Simulation summary

MoRh2Zn in P4/mmm by r2SCAN → mean atoms-in-molecules (AIM) charge on Mo 0.81 e, mean atoms-in-molecules (AIM) charge on Rh -0.59 e, mean atoms-in-molecules (AIM) charge on Zn 0.37 e
TaVO4 in Cmmm by r2SCAN+U → mean atoms-in-molecules (AIM) charge on Ta 3.04 e, mean atoms-in-molecules (AIM) charge on V 2.02 e, mean atoms-in-molecules (AIM) charge on O -1.26 e
Co5Sn7 in I4mm by r2SCAN → mean atoms-in-molecules (AIM) charge on Co -0.35 e, mean atoms-in-molecules (AIM) charge on Sn 0.25 e
W2Se3S in P-6m2 by r2SCAN+rVV10 → mean atoms-in-molecules (AIM) charge on W 1.24 e, mean atoms-in-molecules (AIM) charge on Se -0.58 e, mean atoms-in-molecules (AIM) charge on S -0.75 e
CaCu4Sb2 in R-3m by r2SCAN → mean atoms-in-molecules (AIM) charge on Ca 1.38 e, mean atoms-in-molecules (AIM) charge on Cu 0.01 e, mean atoms-in-molecules (AIM) charge on Sb -0.72 e
Ti3BrCl7 in P1 by r2SCAN+U+rVV10 → mean atoms-in-molecules (AIM) charge on Ti 1.79 e, mean atoms-in-molecules (AIM) charge on Br -0.62 e, mean atoms-in-molecules (AIM) charge on Cl -0.68 e
SnSe5 in C2/m by r2SCAN+rVV10 → mean atoms-in-molecules (AIM) charge on Sn 1.35 e, mean atoms-in-molecules (AIM) charge on Se -0.27 e
Nb3Mn2Ga3 in Immm by r2SCAN → mean atoms-in-molecules (AIM) charge on Nb 0.52 e, mean atoms-in-molecules (AIM) charge on Mn 0.11 e, mean atoms-in-molecules (AIM) charge on Ga -0.60 e
Y3Ag4Ga2 in C2/m by r2SCAN → mean atoms-in-molecules (AIM) charge on Y 1.70 e, mean atoms-in-molecules (AIM) charge on Ag -0.97 e, mean atoms-in-molecules (AIM) charge on Ga -0.62 e
calcium selenate (CaSeO4) in Cmce by r2SCAN → mean atoms-in-molecules (AIM) charge on Ca 1.68 e, mean atoms-in-molecules (AIM) charge on Se 3.00 e, mean atoms-in-molecules (AIM) charge on O -1.17 e
FeRhAs6 in C2/m by r2SCAN → mean atoms-in-molecules (AIM) charge on Fe 0.40 e, mean atoms-in-molecules (AIM) charge on Rh -0.14 e, mean atoms-in-molecules (AIM) charge on As -0.04 e
W2Co3Ir3 in Pm by r2SCAN → mean atoms-in-molecules (AIM) charge on W 1.09 e, mean atoms-in-molecules (AIM) charge on Co 0.10 e, mean atoms-in-molecules (AIM) charge on Ir -0.82 e